Calculated properties

Crystal, Space group, experimental value, Method, Result
CaZrN2, R-3m, -, AFQMC on the volume (with the RPA's size correction and r2SCAN's curve), AFQMC equilibrium volume 13.25 Å³ per atom; B_AFQMC 169 GPa
Ti3SbH2, P4_2/mmc, -, DFT-r2SCAN, heat of formation -0.54 eV per atom
α-MgCl2, R-3m, "density = 2320 kg/m³ (hexagonal, 298 K), cohesive energy = 1032.4 kJ/mol, or 3.5666 eV per atom (298.15 K, atomisation enthalpy at 298 K)", r2SCAN+rVV10, calculated density 2.38 g/cm^3; energy relative to competing phases -1445 meV atom⁻¹; cohesive energy 3.71 eV per atom
Rb4Ti4Si3O16, R3m, -, DFT-r2SCAN, heat of formation -2.98 eV per atom